Calculations on the (11-20) face of InGaSb$_2$ (P3m1) (8.9 Å slab) with PBEsol yield a mean NN distance of 2.680 Å, a separation of the film's two opposite outermost atomic planes of 7.538 Å and a minimum interatomic distance of 2.614 Å.

With PBEsol, we obtain for a neutral Sn-on-Co antisite in Ru2CoSn (Fm-3m) (32-atom cell) a DOS within ~0.4 eV of E$_F$ of 1.199 states/eV per atom, a spin polarization ratio near the Fermi energy of -24.21 %, a cell spin magnetic moment of 19.16 μ_B and a maximum site-projected spin moment of 1.860 μ_B.

With PBE+D3(BJ), we obtain for Pb3Si2GeCl18 (R32) an average volume per atom of 29.8 Å3/atom.

Calculations on the (110) surface of zircon-type ScAsO4 (I41/amd) (4.8 Å film) with PBE yield a mean NN distance of 1.791 Å, a separation of the film's two opposite outermost atomic planes of 4.393 Å and a minimum interatomic distance of 1.716 Å.

With LDA, we obtain for In$_2$SeS (Pmn2$_1$) (remark: doubtful: it includes the strain energy of another functional's geometry) a ΔH$_f$ of -0.52 eV atom⁻¹.

Calculations on ErTlSeTe (R3m) with MACE-MPA-0 (machine-learned potential) (remark: without LO-TO splitting) yield a maximum zone-center phonon frequency (no LO-TO splitting) of 137 cm^-1.

With rSCAN, we obtain for an aluminum-for-tin substitution ($\mathrm{Al_{Sn}}$) (next to 4 Ge) in SnGeSi (P3m1) (site fraction 1/8) a DOS within ~0.4 eV of E$_F$ of 0.136 states/eV per atom.

Calculations on the (010) face of TiGeSi (Fdd2) (10.8 Å slab) with r2SCAN yield a surface energy of 1.85 J/m^2.

Experiment gives CaF2 (Fm-3m) a = 5.463 Å (fluorite). Calculations on fluorite calcium difluoride with r2SCAN yield an a of 5.451 Å.

With HSE03, we obtain for a carbon-for-arsenic substitution ($\mathrm{C_{As}}$) (site 2 of 5) in In$_3$Ga$_3$PAs$_5$ (P3m1) (doped with 20% carbon) (remark: doubtful) a cell spin magnetic moment of 0.491 μ_B and a maximum site-projected spin moment of 0.156 μ_B.

Calculations on a 2D sheet of Sn$_4$S$_7$Se (Cm) (layer count 2) with PBE+D3 (remark: doubtful) yield an electron band mass of 0.39 m_0.

Calculations on neutral oxygen at an interstitial site ($\mathrm{O_{i}}$) in WZ indium monophosphide (calculated in a cell of 36 atoms) with PBE yield a largest host-atom relaxation distance of 0.575 Å.

Calculations on a neutral nitrogen vacancy ($\mathrm{V_{N}}$) (site 3 of 4) in Ge$_3$Si$_3$N$_8$ (C2) (calculated in a cell of 28 atoms) with PBE (remark: doubtful) yield a cell spin magnetic moment of 1 μ_B.

With PBE+D3(BJ), we obtain for a chlorine-for-oxygen substitution ($\mathrm{Cl_{O}}$) (next to 3 Al and 1 Ga) in monoclinic GaAlO$_3$ (C2/m) (doped with 16.7% chlorine) (remark: doubtful: the k-mesh, or the interpolation on it, may be too coarse) a cell spin magnetic moment of 0.104 μ_B and a maximum site-projected spin moment of 0.012 μ_B.

With r2SCAN, we obtain for the (001) face of scheelite-type lutetium vanadate (8.2 Å slab) a surface energy of 0.87 J/m^2.

With PBEsol, we obtain for Co$_2$Ni (P-3m1) a ΔH$_f$ of 0.00 eV atom⁻¹.

With r²SCAN+rVV10, we obtain for In$_3$Ga$_9$TeSe$_2$S$_9$ (P31m) a harmonic mean of the directional hole effective masses of 0.392 m_0.

With PBE0@PBE, we obtain for Sb$_4$SeTe$_5$ (P-1) (remark: doubtful) a calculated largest spacing between adjacent energy levels near the Fermi level of 0.364 eV and a calculated energy gap between occupied and unoccupied states of 0.364 eV.

With RPBE, we obtain for PdNiGe$_2$ (Pmn2$_1$) a DOS within ~0.2 eV of E$_F$ of 0.305 states/eV per atom.

Calculations on the (11-20) face of NiAgAl$_2$ (R-3m) (4.2 Å slab) with PBEsol yield a surface energy of 1.54 J/m^2.

With r²SCAN+D3(BJ), we obtain for a sheet of 4H-SnS2 (P63mc) (1 layer) a mean NN distance of 2.570 Å, a thickness between the outermost atoms of 2.931 Å and an a of 3.656 Å.

Calculations on a carbon-for-boron substitution ($\mathrm{C_{B}}$) in AlB2-type yttrium diboride (doped with 6.25% carbon) with PBE yield a DOS within ~0.4 eV of E$_F$ of 0.310 states/eV per atom.

With LDA, we obtain for LaY$_2$BiSe$_4$ (P4/mmm) a DOS within ~0.4 eV of E$_F$ of 0.509 states/eV per atom.

Calculations on a 2D sheet of GeAsSe (Pnna) (layer count 2) with HSE06@PBE yield an ionisation energy of 6.11 eV.

Calculations on a neutral nickel vacancy ($\mathrm{V_{Ni}}$) in RhNiAs (P4/nmm) (calculated in a cell of 24 atoms) with PBEsol yield a DOS within ~0.4 eV of E$_F$ of 0.265 states/eV per atom.

With PBE+rVV10L, we obtain for a 2D sheet of In$_5$GaTe$_6$ (remark: doubtful: it includes the strain energy of another functional's geometry) a ΔH$_f$ of -0.23 eV atom⁻¹.

Calculations on neutral boron at an interstitial site ($\mathrm{B_{i}}$) in zirconium disilicide (Cmcm) (30-atom cell, Si-rich growth conditions) with SevenNet-l3i5 (machine-learned potential) yield a formation energy of 1.27 eV.

With PBEsol, we obtain for nickeline (NiAs) (P63/mmc) a DOS within ~0.4 eV of E$_F$ of 0.565 states/eV per atom.

With PET-OMat-S (machine-learned potential), we obtain for Mg2Si2As3P (C2) a B$_0$ of 61 GPa.

With PBE, we obtain for a (110) film of LiZnP (about 14 Å thick) an ionisation energy of 4.12 eV.

With LDA, we obtain for the (001) face of pyrite palladium diselenide (6.3 Å slab) (remark: doubtful: it includes the strain energy of another functional's geometry) a surface energy of 0.47 J/m^2.

Calculations on the (110) surface of β1-NiZn (P4/mmm) (5.7 Å film) with PBEsol yield a mean NN distance of 2.433 Å, a separation of the film's two opposite outermost atomic planes of 3.928 Å and a minimum interatomic distance of 2.381 Å.